Computed values

compound	symmetry	case	method	remark	result
m-HfO2	-	substitutional Fe impurity at the Hf site, defect charge -1, electron spin 5/2, point symmetry ~C1	hybrid DFT (HSE06)	-	integrated spin density summed over all Fe sites 4.31 electrons; integrated spin density summed over all Hf sites 0.03 electrons; integrated spin density summed over all O sites 0.66 electrons
wurtzite GaN	P63mc	Fe on Ga's site, charge 0, spin 5/2, about C3v symmetry	hybrid DFT (HSE06)	-	integrated spin density summed over all Fe sites 4.14 electrons; integrated spin density summed over all Ga sites 0.11 electrons; integrated spin density summed over all N sites 0.76 electrons
rutile TiO2	P42/mnm	Fe on Ti's site, charge +1, spin 3/2, about C2v symmetry	r²SCAN on HSE06 geometries	this charge is never the stable one; the ground state is unsure	integrated spin density summed over all Fe sites 2.49 electrons; integrated spin density summed over all O sites 0.51 electrons; integrated spin density summed over all Ti sites 0.01 electrons
β-Si3N4	P63/m	Fe in an interstitial position, q = +2, S = 2, ~Ci	r²SCAN on HSE06 geometries	-	integrated spin density summed over all Fe sites 3.65 electrons; integrated spin density summed over all N sites 0.35 electrons; integrated spin density summed over all Si sites 0.01 electrons